## CaSc₂S₄ [Cmcm, orthorhombic]
r2SCAN meta-GGA results
bulk over shear modulus: 1.82
longitudinal sound speed: 6.76 km/s
transverse sound speed: 3.81 km/s
mean sound speed: 4.24 km/s
Debye temperature: 459 K
minimum lattice thermal conductivity: 1.1 W/(m K)